DFT results

We ran r2SCAN+rVV10 on antipolar orthorhombic Pbca HfO2 with a beryllium cation fraction of 6.25% and a compensating oxygen-vacancy concentration of 3.12% of O sites (zero external stress, random alloy modelled by one Hf30Be2O62 SQS) and found that its effective CN of Be is 3.0, its mean bond length around Be is 1.571 Å, its effective CN of Hf is 6.6, its mean bond length around Hf is 2.124 Å, its effective CN of O is 3.1 and its mean bond length around O is 2.070 Å.

When polar orthorhombic Hf0.5Zr0.5O2 (space group 29) with cation-site Be at 3.12% and compensating O vacancies on 1.56% of the O sublattice ((001) film, -2% epitaxial strain, one Zr16Hf15BeO63 SQS supercell) is calculated with r2SCAN+rVV10, the effective CN of Be is 3.0, the mean bond length around Be is 1.562 Å, the effective CN of Hf is 6.7, the mean bond length around Hf is 2.112 Å, the effective CN of Zr is 6.7 and the mean bond length around Zr is 2.127 Å.

We ran r2SCAN+rVV10 on Mg-substituted wurtzite BeO (41.7% cation-site substitution) (zero external stress, random alloy modelled by one Be28Mg20O48 SQS) and found that its effective CN of Be is 3.8, its mean bond length around Be is 1.666 Å, its effective CN of Mg is 4.0, its mean bond length around Mg is 1.937 Å, its effective CN of O is 3.2 and its mean bond length around O is 1.724 Å.